At the HSE06 hybrid DFT level, rhombohedral Ge5Te6 (R-3m) shows a net magnetic moment of 0.00 μB per atom.

According to HSE06 hybrid DFT, tetragonal Ag2BeSiTe4 (I-4) (carriers: electrons) has a least vertical distance from the electrons' band to the next, near its edge, in HSE06, up to 5 eV of 0.30 eV.

According to RPBE, the (001) face of tetragonal Fe7Al (I4/mmm) (remark: on the Fe side of (001), next to Fe) has a barrier to splitting gaseous N2 in RPBE of 1.01 eV, a barrier to splitting adsorbed N2 in RPBE of 1.23 eV, a transition-state energy for splitting N2 in RPBE of 1.006 eV and an energy of N2's fragments side by side in RPBE of -1.50 eV.

At the HSE06 with spin-orbit coupling where it matters, at 300 K level, cubic Mg4Te3Se (P-43m) shows a density-of-states mass of the holes in HSE06 of 1.54 mₑ.

At the r2SCAN+rVV10 level, orthorhombic Li2CdGeS4 (Pmn2_1) shows a density-of-states mass of the electrons of 0.30 mₑ, a density-of-states mass of the holes of 2.04 mₑ, an electrons' least distance to the next band, among the states near their edge of 0.42 eV, an electron mass in the lightest direction of 0.21 mₑ, an electron mass in the heaviest direction of 0.38 mₑ and a distance from the electrons' edge to the other spin's of 0.00 eV.

At the r2SCAN+rVV10 level, Sc3OsC4 (Immm) shows a formation energy of -0.57 eV per atom.

At the r2SCAN meta-GGA level, rhombohedral UCo3 (R-3m) shows a largest atomic moment of 2.13 μB, a magnetisation of 0.29 T and a size of the spin polarisation at Fermi level of 49 %.

According to r2SCAN meta-GGA, the (100) face of monoclinic La2Cu7Al3 (P2/m) has a work function of 3.71 eV.